Computed values

| Formula | Symmetry | Case | Theory | Remark | Result |
|---|---|---|---|---|---|
| α-gallium nitride | - | fluorine incorporated on the nitrogen sublattice complexed with beryllium incorporated on the gallium sublattice, charge state +1 | r2SCAN | such values missed their lab check, which had only other elements | initial-state Ga 2p core-level binding-energy shift relative to the perfect crystal, averaged over 2 atoms 2.7 Å from the defect center 1.10 eV; Ga 2p EB(defective) − EB(pristine) in the initial-state picture for an atom 2.8 Å from the defect centre 1.09 eV; initial-state Ga 2p core-level binding-energy shift relative to the perfect crystal, averaged over 2 atoms 3.7 Å from the defect center 0.19 eV; initial-state Ga 2p core-level binding-energy shift relative to the perfect crystal, averaged over 2 atoms 3.9 Å from the defect center 0.22 eV |
| zinc-blende GaP | F-43m | Mg on Ga's site next to O on P's site, charge 0 | r2SCAN | such values missed their lab check, which had only other elements; one k-point can split like atoms by about 0.3 eV | initial-state Ga 2p core-level binding-energy shift relative to the perfect crystal, averaged over 3 atoms 2.6 Å from the defect center 0.90 eV; initial-state P 2p core-level binding-energy shift relative to the perfect crystal, averaged over 3 atoms 3.2 Å from the defect center -0.62 eV; initial-state P 2p core-level binding-energy shift relative to the perfect crystal, averaged over 5 atoms 3.9 Å from the defect center 0.11 eV; initial-state Ga 2p core-level binding-energy shift relative to the perfect crystal, averaged over 2 atoms 4.1 Å from the defect center -0.18 eV; initial-state P 2p core-level binding-energy shift relative to the perfect crystal, averaged over 3 atoms 4.5 Å from the defect center 0.15 eV |